Co₅Pt₄, (110)-cut slab, ~11 Å slab cut parallel to the {100} planes of the cubic parent structure by HSE06 → work function 4.87 eV
(101̄0) Ag₂Cr₂TiSe₆ surface (space group P3̄1m), 10.8 Å thin film by PBEsol → work function 4.99 eV
Mn5Rh (space group P-62m), (10-10) surface, 15.1 Å film by HSE06 → work function 4.44 eV
Pt2Pd3Cu (space group P4/mmm), (101) surface, 10.7 Å film by TASK → work function 4.46 eV
Be6NiZn (space group R-3m), (11-20) surface, 9.2 Å film by HSE12 → work function 5.13 eV
(100) CaMg₂Cu₄ surface (space group I4/mmm), 16.4 Å thin film by PBEsol → work function 4.15 eV
(112̄0) Bi₂SbTe surface (space group R3̄m), 11.5 Å thin film by HSEsol (remark: doubtful) → work function 4.35 eV
(001) NbVB surface (space group I4/mmm), 13.0 Å thin film by MGGAC → work function 3.67 eV